DFT results

surface reaction Mo(NH)F₄(ads) → MoF₄(ads) + NH(ads) on Mo/N-terminated β-Mo₂N(001) | rev-vdW-DF2 | length of the breaking Mo-N bond in the transition state 2.40 Å | magnitude of the imaginary vibrational wavenumber at the saddle point, slab kept rigid 52 1/cm | net Bader charge on the adsorbate in the activated complex -1.73 e | zero-point energy contribution to the forward activation barrier -0.04 eV
Mo–ligand bond scission on Mo(111) (Mo((CH₃)₃CN)2* → Mo((CH₃)₃CN)* + (CH₃)₃CN*) | rev-vdW-DF2 | length of the breaking Mo-N bond in the transition state 3.26 Å | magnitude of the imaginary vibrational wavenumber at the saddle point, slab kept rigid 61 1/cm | net Bader charge on the adsorbate in the activated complex -1.59 e | zero-point energy contribution to the forward activation barrier -0.05 eV